{"formula": "pristine Cu(111)", "case": "reaction [C3H7O]* + Ru(EtCp)2 → EtCp* + [C3H7O]Ru(EtCp) (Ru(EtCp)2 = bis(ethylcyclopentadienyl)ruthenium) at a full inhibitor layer of isopropanol (bound by iPrOH → C3H7O* + ½ H2; 3.4 per nm²), surface cell area 1.48 nm², p = 10 Pa", "xc": "transition-state theory on r2SCAN+rVV10", "remark": "not checked against measurements; a lower path may exist; an inhibitor lifts off the surface, over an unknown barrier; from a constrained structure, not a true saddle; includes a rearrangement of the surface; the products lie above the transition state; the top may be a constrained point on the way into the layer; with estimated vibrations", "log10 of the pre-exponential factor for the reaction from the adsorbed state in s⁻¹ at 250 °C": 13.9, "log10[k(250 °C)/s⁻¹] for the adsorbed precursor state reacting": -8.7}
{"formula": "TiN (100), bare", "case": "reaction Ru(tmm)(CO)3 → Ru(tmm)(CO)2* + CO* (Ru(tmm)(CO)3 = tricarbonyl(trimethylenemethane)ruthenium) at a full inhibitor layer of CF3C2H4SH (bound by CF3C2H4SH → C3H4SF3* + ½ H2; 5.6 per nm²), surface cell area 1.78 nm², p = 10 Pa", "xc": "transition-state theory on r2SCAN+rVV10", "remark": "not checked against measurements; from a constrained structure, not a true saddle; with estimated vibrations", "log10 of the pre-exponential factor for the reaction from the adsorbed state in s⁻¹ at 250 °C": 11.3, "log10[k(250 °C)/s⁻¹] for the adsorbed precursor state reacting": -68.7}
{"formula": "amorphous HfO2 surface bearing 6.7 OH groups per nm²", "case": "reaction O-H* + HfCpCl3 → O-Hf(C5H5)Cl2* + HCl (HfCpCl3 = trichloro(cyclopentadienyl)hafnium) at a full inhibitor layer of acetylacetone (enol) (bound by Hacac + OH* → C5H7O2* + H2O; 3.3 per nm²), surface cell area 1.19 nm², p = 10 Pa", "xc": "transition-state theory on r2SCAN+rVV10", "remark": "not checked against measurements; a surface atom is drawn up, over an unknown barrier; an unconfirmed saddle; one patch of a glass that a learned potential made; with estimated vibrations", "log10 of the pre-exponential factor for the reaction from the adsorbed state in s⁻¹ at 250 °C": 11.1, "log10[k(250 °C)/s⁻¹] for the adsorbed precursor state reacting": -10.0}